Simulation summary

Task: estimate the revM06 result for HgN3 [P2_1/c].
Answer: computed VBM–CBM gap 4.70 eV